DFT results

DD-PBE0 on HSE06 geometries run on cubic InP [F4̄3m], C_P–C_P complex, charge +1, spin 1/2, about Cs symmetry, nucleus: In with 3 P at 2.56 to 2.63 Å and 1 In at 3.08 Å, 4.02 Å from the atom with the most spin (remark: this charge is never the stable one; the isotropic part lacks core polarization) finished: isotropic ¹¹⁵In hyperfine coupling a = 433 MHz, axial ¹¹⁵In hyperfine coupling b (A∥ = a + 2b) = 23.5 MHz
HSE06 run on cubic In₂O₃, Zn_In–N_O complex, charge -1, spin 1/2, on the In site with 6 O at a mean 2.19 Å, about C1 symmetry, nucleus: In with 5 O at 2.15 to 2.28 Å and 1 N at 2.16 Å, 2.16 Å from the atom with the most spin (remark: the isotropic part lacks core polarization) finished: isotropic ¹¹⁵In hyperfine coupling a = -191 MHz, axial ¹¹⁵In hyperfine coupling b (A∥ = a + 2b) = -3.76 MHz
PBEsol on HSE06 geometries run on beta-Ga₂O₃ [C2/m], In_Ga–Be_Ga complex, charge 0, spin 1/2, on the Ga site with 4 O at a mean 1.84 Å and the Ga site with 6 O at a mean 2.00 Å, about C1 symmetry, nucleus: In with 6 O at 2.06 to 2.22 Å, part of the defect, 2.22 Å from the atom with the most spin (remark: the isotropic part lacks core polarization) finished: isotropic ¹¹⁵In hyperfine coupling a = -85.3 MHz, axial ¹¹⁵In hyperfine coupling b (A∥ = a + 2b) = -2.23 MHz
DD-PBE0 on HSE06 geometries run on wurtzite OZn [P6₃mc], In_Zn–Cu_Zn complex, charge +1, spin 1/2, about C1 symmetry, nucleus: In with 4 O at 2.03 to 2.06 Å, part of the defect, 3.39 Å from the atom with the most spin (remark: rough, as it's sensitive to the k-mesh; the isotropic part lacks core polarization) finished: isotropic ¹¹⁵In hyperfine coupling a = -1.60 MHz, axial ¹¹⁵In hyperfine coupling b (A∥ = a + 2b) = 0.40 MHz
r²SCAN on HSE06 geometries run on wurtzite GaN [P63mc], In on Ga's site next to a vacancy of N, charge 0, spin 1/2, about Cs symmetry, nucleus: In with 3 N at 2.15 to 2.20 Å, part of the defect, 2.86 Å from the atom with the most spin (remark: the isotropic part lacks core polarization) finished: isotropic ¹¹⁵In hyperfine coupling a = 113 MHz, axial ¹¹⁵In hyperfine coupling b (A∥ = a + 2b) = 39.8 MHz
HSE06 run on InGaZnO4 [P2/m], N on O's site next to a vacancy of In, Ga and Zn ordered in rows, charge +1, spin 1/2, on the In site with 6 O at a mean 2.19 Å and the O site with 1 Ga and 3 In at a mean 2.15 Å, about C1 symmetry, nucleus: In with 6 O at 2.13 to 2.42 Å, 2.84 Å from the atom with the most spin (remark: the isotropic part lacks core polarization) finished: isotropic ¹¹⁵In hyperfine coupling a = 18.6 MHz, axial ¹¹⁵In hyperfine coupling b (A∥ = a + 2b) = 1.91 MHz
r²SCAN on HSE06 geometries run on diamond cubic Si, Se_Si–In_Si complex, charge 0, spin 1/2, about C3v symmetry, nucleus: In with 3 Si at 2.51 Å and 1 Se at 2.74 Å, part of the defect, 4.12 Å from the atom with the most spin (remark: probably depends on the cell's size; the isotropic part lacks core polarization; in a test radical the isotropic part was over 25% off the all-electron value) finished: isotropic ¹¹⁵In hyperfine coupling a = 21.3 MHz, axial ¹¹⁵In hyperfine coupling b (A∥ = a + 2b) = 5.79 MHz